{"formula": "CoNiCu2", "sg": "Pmm2", "case": "+2% uniaxial strain along [100]", "xc": "DFT (PBE)", "maximum first-shell bond length around copper [Å]": 2.646}
{"formula": "RbAsF₆", "sg": "R3̄", "xc": "GLLB-SC", "calculated minimum direct energy gap [eV]": 8.989}
{"formula": "SnPbSi₂Ge₄", "sg": "I4̄", "case": "(001) in-plane biaxial strain of +2%, no out-of-plane cell relaxation", "xc": "HSE06 hybrid DFT", "remark": "doubtful: the step to a band edge, which was taken from another method's bands, may not hold here", "calculated VBM–CBM gap [eV]": 0.00}
{"formula": "CoAl₅", "sg": "R3̄c", "xc": "MACE-MPA-0 (machine-learned potential)", "frequency of the lowest Γ-point optical mode (negative values denote imaginary frequencies) [1/cm]": -26.24}
{"formula": "GaAlAsSb", "sg": "R3m", "xc": "DFT-LDA", "mh* (harmonic average over directions) [mₑ]": 0.120, "isotropic shear modulus μ (Hill approximation) [GPa]": 37.99, "Hill-averaged Young's modulus [GPa]": 95.13, "stiffness matrix element C11 [GPa]": 121.9, "stiffness matrix element C12 [GPa]": 38.82}
{"formula": "Ge₃N₂O₃", "sg": "Cmc2₁", "xc": "MACE-MPA-0 (machine-learned potential)", "bulk modulus [GPa]": 145}
{"formula": "antifluorite Mg₂Sn", "sg": "Fm3̄m", "case": "fixed Mg₂Pb cell", "xc": "DFT (PBEsol)", "mean NN distance [Å]": 2.958, "mean distance between the tin site and the 8 closest atoms [Å]": 2.958}
{"formula": "IrMoO₄", "sg": "Cmmm", "case": "P = 10 GPa", "xc": "DFT (PBE)", "remark": "not the ground state", "maximum first-shell bond length around oxygen [Å]": 2.009, "volumetric change [%]": -3.623}
{"formula": "Zr4Ir7Co", "sg": "C2/m", "xc": "RPBE", "calculated VBM–CBM gap [eV]": 0.00}
{"formula": "hexagonal HgO", "case": "+1.5% strain applied along the [11̄00] axis", "xc": "PBE+D3(BJ)", "a-axis lattice constant [Å]": 3.686, "c [Å]": 8.781, "mass density [g/cm3]": 10.55, "average Poisson strain [%]": -0.417, "expt.": "unstrained HgO (trigonal, P3121): a = 3.577, c = 8.681 Å, density 11.14 g/cm³"}
{"formula": "Li2CaMn3O8", "sg": "R-3m", "xc": "r2SCAN meta-GGA", "cell volume per atom [Å³/atom]": 11.3}
{"formula": "Ru₂CoPdSi₈", "sg": "R3m", "xc": "DFT (PBEsol)", "formation energy from the elements [eV/atom]": -0.39}
{"formula": "TaHfSe₄", "sg": "P6̄m2", "xc": "rev-vdW-DF2", "density of states within about 0.2 eV of the Fermi energy [states/eV per atom]": 0.500, "isotropic shear modulus μ (Hill approximation) [GPa]": 24.80, "Hill-averaged Young's modulus [GPa]": 62.47, "stiffness matrix element C11 [GPa]": 134.8, "stiffness matrix element C12 [GPa]": 60.13, "stiffness matrix element C13 [GPa]": 10.29}
{"formula": "ZrTi₂N₃", "sg": "I4/mmm", "case": "-3% strain applied along the [100] axis", "xc": "MS2", "density of states within about 0.2 eV of the Fermi energy [states/eV per atom]": 0.364}
{"formula": "SrAl2Ga2", "sg": "P-3m1", "xc": "DFT (PBE)", "remark": "doubtful", "intraband plasma energy for polarisation parallel to the c axis [eV]": 3.453, "ρλ along the c-axis [10⁻¹⁶ Ω m²]": 29.43}
{"formula": "InP", "xc": "GW (G0W0 from PBE)", "calculated minimum direct energy gap [eV]": 1.280, "expt.": "band gap 1.35 eV (300 K)"}